DFT results

Crystal & System & Theory & Remark & Result \\
\hline
amorphous phase of In-Ga-Zn-O with 5:1:3 cation stoichiometry & O atom (bonded to 4 In at 2.11 to 2.14 Å), quenched sample no. 6, free of defects & LAK on r²SCAN geometries & such values missed their lab check; a learned potential made the glass & ¹⁷O quadrupolar coupling constant C_Q 1.67 MHz \\
a-InGaO (In:Ga = 1:2) & O atom (bonded to 3 Ga; 3.30 Å from the defect) at an O vacancy holding one H (charge -1; as H on metal; the missing O was bonded to 3 In and 1 Ga; nearest metals Ga at 1.8 Å, In at 2.2 Å, In at 2.4 Å, In at 2.7 Å and Ga at 2.8 Å) & LAK on r²SCAN geometries & such values missed their lab check; a learned potential made the glass; metals trap two of the electrons, and in HSE06 such forms are almost never as stable as charge +1; includes a lasting rearrangement of the glass & ¹⁷O quadrupolar coupling constant C_Q 3.70 MHz \\
a-GaZnO (Ga:Zn = 5:1) & O atom (bonded to 3 Ga; to 4 Ga without the defect; 2.87 Å from the defect) at an O vacancy holding one H (charge +1; as H on metal; the missing O was bonded to 3 Ga and 1 Zn; nearest metals Ga at 1.7 Å, Ga at 2.1 Å, Ga at 2.3 Å, Zn at 2.8 Å and Ga at 3.5 Å) & HSE06 on r²SCAN geometries & such values missed their lab check; a learned potential made the glass & ¹⁷O quadrupolar coupling constant C_Q -3.54 MHz \\
a-InZnO (In:Zn = 2:1) & O atom (bonded to 3 In and 1 Zn; 2.71 Å from the defect) at interstitial H (charge +1; as a hydroxyl; nearest metals Zn at 2.4 Å, Zn at 2.5 Å, Zn at 2.5 Å, In at 2.8 Å and Zn at 2.9 Å) & r²SCAN & such values missed their lab check; a learned potential made the glass & ¹⁷O quadrupolar coupling constant C_Q 2.84 MHz; EFG asymmetry parameter η 0.68 \\
a-InGaO (In:Ga = 2:1) & O atom (bonded to 1 In and 2 Ga; 2.59 Å from the defect) at an O vacancy with one H 2.8 Å away (charge -1; as H on metal; the missing O was bonded to 2 In and 2 Ga; the metals nearest to the vacant site are In at 1.8 Å, Ga at 1.9 Å, In at 2.2 Å, Ga at 2.5 Å and Ga at 3.6 Å) & HSE06 on r²SCAN geometries & such values missed their lab check; a learned potential made the glass; metals trap two of the electrons, and in HSE06 such forms are almost never as stable as charge +1; includes a lasting rearrangement of the glass & ¹⁷O quadrupolar coupling constant C_Q 4.82 MHz \\
amorphous In-Zn oxide (In:Zn = 1:3) & O atom (bonded to 4 Zn; 2.61 Å from the defect) at an O vacancy with one H 2.5 Å away (charge -1; as H on metal; the missing O was bonded to 1 In and 3 Zn; the metals nearest to the vacant site are Zn at 1.5 Å, Zn at 1.7 Å, In at 2.1 Å, Zn at 2.1 Å and Zn at 3.1 Å) & HSE06 on r²SCAN geometries & such values missed their lab check; a learned potential made the glass; it may ionize in a larger cell; metals trap two of the electrons, and in HSE06 such forms are almost never as stable as charge +1 & ¹⁷O quadrupolar coupling constant C_Q 1.78 MHz \\
a-GaZnO (Ga:Zn = 2:1) & O atom (bonded to 2 Ga and 1 Zn; 2.66 Å from the defect) at interstitial H (charge -1; as H on metal; nearest metals Zn at 1.6 Å, Ga at 1.8 Å, Ga at 2.9 Å, Zn at 3.1 Å and Zn at 3.2 Å) & r²SCAN & such values missed their lab check; a learned potential made the glass; usually not the lowest form at this charge & ¹⁷O quadrupolar coupling constant C_Q 5.15 MHz; EFG asymmetry parameter η 0.71 \\
a-InGaO (In:Ga = 1:1) & O atom (bonded to 3 Ga; 3.78 Å from the defect) at an O vacancy holding two H (charge +2; as one H on metal and a hydroxyl; the missing O was bonded to 3 In and 1 Ga; nearest metals In at 2.0 Å, In at 2.2 Å, Ga at 2.4 Å, In at 2.8 Å and In at 3.8 Å) & r²SCAN & such values missed their lab check; a learned potential made the glass & ¹⁷O quadrupolar coupling constant C_Q 5.30 MHz; EFG asymmetry parameter η 0.64 \\
amorphous In-Zn oxide (In:Zn = 5:1) & O atom (bonded to 3 In and 1 Zn at 2.05 to 2.35 Å), defect-free, quenched sample 7 & r²SCAN with semicore states & such values missed their lab check; a learned potential made the glass & ¹⁷O quadrupolar coupling constant C_Q 1.91 MHz \\
amorphous Ga-Zn oxide (Ga:Zn = 1:5) & O atom (bonded to 4 Zn; 3.51 Å from the defect) at interstitial H (charge -1; as a hydroxyl; nearest metals Zn at 2.4 Å, Ga at 2.4 Å, Zn at 2.5 Å, Zn at 2.7 Å and Zn at 2.7 Å) & LAK on r²SCAN geometries & such values missed their lab check; a learned potential made the glass; metals trap two of the electrons, and in HSE06 such forms are almost never as stable as charge +1; includes a lasting rearrangement of the glass & ¹⁷O quadrupolar coupling constant C_Q -1.80 MHz \\
amorphous phase of In-Ga-Zn-O with 3:2:1 cation stoichiometry & O atom (bonded to 2 In, 1 Ga and 1 Zn at 1.87 to 2.23 Å), quenched sample no. 5, free of defects & r²SCAN with semicore states & such values missed their lab check; a learned potential made the glass & ¹⁷O quadrupolar coupling constant C_Q -2.88 MHz \\
amorphous phase of In-Ga-Zn-O with 2:3:1 cation stoichiometry & O atom (bonded to 1 In and 2 Ga; 2.44 Å from the defect) at an O vacancy holding two H (charge 0; as two H on metals; the missing O was bonded to 1 In and 2 Ga; nearest metals In at 1.9 Å, Ga at 2.0 Å, Ga at 2.5 Å, Ga at 3.2 Å and Ga at 3.6 Å) & r²SCAN & such values missed their lab check; a learned potential made the glass; includes a lasting rearrangement of the glass & ¹⁷O quadrupolar coupling constant C_Q 4.89 MHz; EFG asymmetry parameter η 0.12 \\